monoclinic SrNi₃Cu₉ (No. 12) | DFT-r2SCAN | interband ε2 (3 eV) 11 | interband ε2 (5 eV) 5.3
monoclinic Ba₂Pt₂Sb (No. 15) | r2SCAN+rVV10 | interband ε2 (0.5 eV) 25 | interband ε2 (0.75 eV) 8.8 | interband ε2 (1 eV) 13 | interband ε2 (1.25 eV) 20 | interband ε2 (1.5 eV) 19 | interband ε2 (2 eV) 16